wurtzite AlN [P63mc], Ti on Al's site next to interstitial H, charge -2, spin 1, about Cs symmetry, nucleus: Al with 4 N at 1.84 to 1.93 Å, 3.04 Å from the atom with the most spin, mean of 2 alike
functional: DD-PBE0 on HSE06 geometries
remark: the isotropic part lacks core polarization
isotropic ²⁷Al hyperfine coupling a: -1.86 MHz
axial ²⁷Al hyperfine coupling b (A∥ = a + 2b): 0.96 MHz

alpha-alumina [R-3c, rhombohedral], Os at the Al position (OsAl), charge +2, spin 3/2, about C3 symmetry, nucleus: Al with 6 O at 1.82 to 2.03 Å, 3.6 Å from the atom with the most spin, mean of 3 alike
functional: HSE06
remark: the isotropic part lacks core polarization
isotropic ²⁷Al hyperfine coupling a: 2.16 MHz
axial ²⁷Al hyperfine coupling b (A∥ = a + 2b): 0.69 MHz